First-principles data

## elementary step AlH₂* + * → AlH* + H* on θ-CuAl₂(001) with Al termination
r²SCAN+rVV10//rev-vdW-DF2 results
remark: this method puts whole depositions too far uphill
surface reaction energy ΔE, each adsorbate in its own cell: 0.28 eV

## dissociation of adsorbed CH₃C(CH₂)NC into adsorbed CH₃C(CH)NC and H on the Ni/Si-terminated NiSi(111) surface
RPBE//rev-vdW-DF2 results
remark: not checked against measurements; the surface itself rearranges
surface reaction energy ΔE, each adsorbate in its own cell: 0.13 eV